Crystal  System  Method  Remark  Maximum Si-H bond length within the adsorbate [angstrom]  Adsorbate Si–Si bond length [angstrom]
Si2H6 adsorbed on Si-terminated tetragonal MoSi2(112) precovered with 3.6 (Cp) per nm²  supercell area of 1.65 nm²  rev-vdW-DF2  the search may have missed a lower arrangement of the layer  1.50  2.35